Simulation summary

r²SCAN+rVV10 predicts that a Si atom (in C2H6Si; bonded to 2 C, and to 3 Rh of the surface) of the adsorbed product of the step SiMe3* → SiMe2* + Me* (earlier: SiMe3(NMe2) dissociates at its bond to NMe2) on clean Rh(111) (areal coverage of 1.01 per square nanometer) (remark: the product may have lower forms) has a smallest bond length d(Si–C) of 1.89 Å, a longest Si-C bond distance of 1.90 Å, a shortest Si–Rh_surf bond distance of 2.32 Å, a longest Si–Rh bond length to the surface of 2.81 Å and a vertical distance above the highest heavy atom of the adsorbate-free surface of 1.9 Å.